We ran r2SCAN+rVV10 on a C atom (in C4H12NSi; bonded to 2 H, N and C; one of 2 alike) of reacted SiH2(NEt2)2 (split into C4H12NSi (on Si) and C4H10N (on Si)) on bare Si(100), with buckled dimers (p(2×2)) (coverage 0.42 per nm²) (remark: other products may be lower) and found that its bond length C-H is 1.09 Å, its bond length C-N is 1.51 Å, its bond length C-C is 1.51 Å and its height above the adsorbate-free surface's top heavy atom is 2.1 Å.

We ran r2SCAN+rVV10 on a C atom (bonded to 3 H and C) of intact adsorbed EtSH on chlorinated rutile TiO2(110), with 2.6 terminal Cl and 2.6 bridging Cl per nm² (surface concentration Γ = 0.87 nm⁻²) and found that its bond length C-H is 1.09 Å, its bond length C-C is 1.52 Å and its height above the adsorbate-free surface's top heavy atom is 1.9 Å.

When a C atom (bonded to 3 H and Si; one of 2 alike) of intact adsorbed SiMe2(NMe2)2 on amorphous HfO2 with 6.7 F per nm² (coverage 0.84 per nm²) is calculated with r2SCAN+rVV10 (remark: one small patch, and a learned potential made the glass; the surface is metastable, as it has a lower form), the bond length C-H is 1.09 Å, the bond length C-Si is 1.86 Å and the height above the adsorbate-free surface's top heavy atom is 0.2 Å.

When a C atom (in a molecule with no bond to the surface; bonded to H and 2 C) of intact adsorbed 2,2,6,6-tetramethyl-3,5-heptanedione (enol) on β-Si3N4(0001) with 6.0 NH2 and 6.0 NH per nm² (coverage 0.67 per nm²) is calculated with r2SCAN+rVV10, the bond length C-H is 1.08 Å, the shortest bond length C-C is 1.38 Å, the longest bond length C-C is 1.43 Å and the height above the adsorbate-free surface's top heavy atom is 3.4 Å.

We ran r2SCAN+rVV10 on a C atom (bonded to 2 H and 2 F) of intact adsorbed CH2F2 on clean α-Al2O3(0001) slab (surface concentration Γ = 0.73 nm⁻²) and found that its bond length C-H is 1.09 Å, its shortest bond length C-F is 1.33 Å, its longest bond length C-F is 1.47 Å and its height above the adsorbate-free surface's top heavy atom is 2.5 Å.

When a C atom (bonded to H, 2 C and Ni, and to Mo of the surface; one of 2 alike) of intact adsorbed NiCp2 on bare Mo(110) surface (surface concentration Γ = 0.89 nm⁻²) is calculated with r2SCAN+rVV10 (remark: partly dissociated, with a bond stretched by over 18%; at best metastable, as a reacted form is lower), the bond length C-H is 1.10 Å, the shortest bond length C-C is 1.49 Å, the longest bond length C-C is 1.51 Å, the bond length C-Ni is 2.11 Å, the bond length C-Mo (to the surface) is 2.27 Å and the height above the adsorbate-free surface's top heavy atom is 2.2 Å.

We ran r2SCAN+rVV10 on a C atom (bonded to 3 H and C; one of 2 alike) of intact adsorbed InMe2(OiPr) on α-cristobalite SiO2(101) with 4.9 single silanols per nm² (coverage 0.61 per nm²) (remark: at best metastable, as a reacted form is lower) and found that its bond length C-H is 1.09 Å, its bond length C-C is 1.52 Å and its height above the adsorbate-free surface's top heavy atom is 2.1 Å.

When a C atom (bonded to H, 2 C and Hf; one of 6 alike) of intact adsorbed HfCp2Me2 on bare Ru(0001) (coverage 0.99 per nm²) is calculated with r2SCAN+rVV10 (remark: partly dissociated, with a bond stretched by over 18%), the bond length C-H is 1.08 Å, the shortest bond length C-C is 1.41 Å, the longest bond length C-C is 1.42 Å, the bond length C-Hf is 2.53 Å and the height above the adsorbate-free surface's top heavy atom is 3.4 Å.

When a C atom (in CH3; bonded to 3 H, and to Si of the surface) of reacted AlMe3 (split into C2H7AlO (with OH from the slab, with no bond to the surface) and CH3 (on Si)) on dimerized (100) face of Si0.5Ge0.5, each dimer carrying OH on its silicon atom and H on its germanium atom, with the OH groups zigzagging from side to side along the row (surface concentration Γ = 0.82 nm⁻²) is calculated with r2SCAN+rVV10 (remark: one random arrangement of the alloy; other products may be lower), the bond length C-H is 1.09 Å, the bond length C-Si (to the surface) is 1.89 Å and the height above the adsorbate-free surface's top heavy atom is 0.2 Å.

We ran r2SCAN+rVV10 on a C atom (bonded to H, O and 2 C) of intact adsorbed AlMe2(OiPr) on TiN(111) with a full NH adlayer extending the nitrogen sublattice (surface concentration Γ = 1.08 nm⁻²) (remark: an idealized termination) and found that its bond length C-H is 1.10 Å, its bond length C-O is 1.41 Å, its bond length C-C is 1.52 Å and its height above the adsorbate-free surface's top heavy atom is 3.6 Å.

We ran r2SCAN+rVV10 on a C atom (in C5H5Co; bonded to H, 2 C and Co; one of 5 alike) of the adsorbed product of the step Co(C5H5)(CO)* → Co(C5H5)* + CO* (earlier: CoCp(CO)2 dissociates at its bond to CO) on bare Rh(111) surface (surface concentration Γ = 1.01 nm⁻²) (remark: may be in another magnetic state; the product may have lower forms) and found that its bond length C-H is 1.08 Å, its shortest bond length C-C is 1.42 Å, its longest bond length C-C is 1.43 Å, its bond length C-Co is 2.07 Å and its height above the adsorbate-free surface's top heavy atom is 3.5 Å.